Simulation summary

compound & system & functional & vibrational zero-point energy [eV] \\
\hline
gaseous Zn(EtCp)⁻ & singlet, in loosely held pieces, anion of: (ethylcyclopentadienyl)zinc & ωB97X-D3(BJ) & 3.761 \\